Q: What does r2SCAN meta-GGA give for PdPbBi (I4mm)?
A: The modulus of elasticity in shear is 15 GPa and the Young's modulus (Y) is 40 GPa.

Q: What does r²SCAN+rVV10 give for TlScS2 (R-3m)?
A: The modulus of elasticity in shear is 34 GPa and the Young's modulus (Y) is 86 GPa.

Task: estimate the r2SCAN meta-GGA result for Tc7C (R-3).
Answer: modulus of elasticity in shear 146 GPa and Young's modulus (Y) 381 GPa

Task: estimate the r2SCAN meta-GGA result for V3P5 (Cm, no. 8).
Answer: modulus of elasticity in shear 129 GPa and Young's modulus (Y) 306 GPa